DFT results

Crystal; Space group; System; Theory; Remark; Interaction energy of the pair (negative for attraction) [eV]
Cd3Ag2Hg10Te15; P1; far pair; DFT-LDA; doubtful: it includes the strain energy of another functional's geometry; 0.112